compound & space group & case & theory & remark & result & experimental value \\
\hline
orthorhombic FePtCo$_{14}$ & Amm2, No. 38 & - & PBEsol & - & volume 11 Å3/atom & - \\
hexagonal SrHOBr & P6$_3$mc, No. 186 & - & HSE06 & - & effective mass of electrons 0.36 m_0 & - \\
guanajuatite (Bi$_2$Se$_3$) & - & -1.5% (001) biaxial strain & r²SCAN & - & hole effective mass m$_h$* harmonically averaged over directions 0.958 m_0; total energy per atom referenced to zero strain 2.250 meV/atom; mean biaxial stress (tension positive) -0.804 GPa & unstrained Bi2Se3 (R-3m): hole mass 0.25 m_e (cyclotron mass, B perpendicular to c) \\
Cd3HgTe4 & Fmm2 & +1.5% uniaxial strain along [110] & r²SCAN & - & computed minimum direct band gap 0.662 eV & Cd0.75Hg0.25Te (alloy, F-43m): optical gap 1.03 eV (film, electrodeposited, annealed at 300 C, optical absorption) \\
S & C2221 & - & TASK & - & computed electronic band gap 2.2 eV & S (native sulfur, Fddd): band gap 2.6 eV (approximate) \\
trigonal Cr$_6$SnSi & P3, No. 143 & - & r²SCAN & doubtful & mean density of states in a window of roughly ±0.4 eV centred on E$_F$ 0.773 states/eV per atom; relative energy E$_{rel}$ (reference: Pm$\bar{3}$ ordering) -17.30 meV/atom & - \\
triclinic C$_{14}$H$_4$Br$_6$N$_4$ & P$\bar{1}$, No. 2 & - & HSE06+D3(BJ) & doubtful & effective mass of electrons 5.18 m_0 & - \\
trigonal Ba$_6$SbP$_5$ & P31m, No. 157 & - & BLYP & - & volume 38 Å3/atom & - \\